Calculated properties

Task: estimate the RPBE//rev-vdW-DF2 result for CH2 on Al-terminated NiAl(100) (remark: the same calculation in rev-vdW-DF2 missed its lab check).
Answer: formation energy relative to CH4(g) and H2(g) 0.40 eV

Task: estimate the r²SCAN+rVV10//rev-vdW-DF2 result for OOH(ads) on Ru(0001) at a preadsorbed hfac coverage of 1.3 nm⁻² (1.59 nm² cell, hfac: hexafluoroacetylacetonate) (remark: the same calculation in rev-vdW-DF2 missed its lab check on clean surfaces).
Answer: formation energy relative to H2O(g) and H2(g) 2.64 eV

Q: What does r2SCAN meta-GGA give for H_i near HfO2/Ga-terminated GaAs(001) (0.1 Å into the GaAs from interface 2, the lower cation-terminated (001) face of GaAs against HfO2, bonded to 1 O at charge +1, bonded to 1 Ga + 1 Hf at charge -1, Fermi level at the VBM of GaAs, against H2 molecules) (remark: one site in one model; the H stays a proton, with its electrons on the stack's own atoms; not checked against measurements)?
A: The defect formation energy in charge state 0 is 0.93 eV.

Task: estimate the RPBE//rev-vdW-DF2 result for Si adsorbed at the Ni termination of δ-Ni2Si(100) (b < a < c axis convention) in the presence of 2.9 pre-adsorbed PF3 per nm² (1.05 nm² cell) (remark: the same calculation in rev-vdW-DF2 missed its lab check on clean surfaces).
Answer: formation energy relative to SiH4(g) and H2(g) -0.24 eV

Q: What does HSE06 hybrid DFT give for the C_Si defect near the polar-face SiO2/4H-SiC interface (2.3 Å into the amorphous SiO2 from interface 2, the C face, (000-1), of 4H-SiC against SiO2, at a site bonded to 4 O, Fermi level at the VBM of 4H-SiC, against graphite and Si) (remark: one site in one model; includes a wider rearrangement of the stack; not checked against measurements)?
A: The defect formation energy in charge state 0 is 7.30 eV.

Task: estimate the HSE06 hybrid DFT result for fluorine substituting for oxygen in amorphous gallium zinc oxide with Ga:Zn = 1:1 (mean over 4 sites with 2 Ga around the defect's anion, Fermi level at the conduction band minimum, against ½F2 and ½O2) (remark: a learned potential made the glass; not checked against measurements).
Answer: formation energy in charge state +1 0.13 eV

Q: What does rev-vdW-DF2 give for c-CH2CHCHCHCHCH/Ir(100) (remark: this method missed its lab check)?
A: The formation energy relative to CH4(g) and H2(g) is 3.28 eV.

Task: estimate the RPBE//rev-vdW-DF2 result for adsorbed SiH3SiH2SiH2 on the Si-terminated (10-12) surface of NbSi2 at a preadsorbed Si coverage of 13.7 atoms nm⁻² (1.53 nm² cell) (remark: the same calculation in rev-vdW-DF2 missed its lab check on clean surfaces; the layer has a lower arrangement that the search missed).
Answer: formation energy relative to SiH4(g) and H2(g) -0.02 eV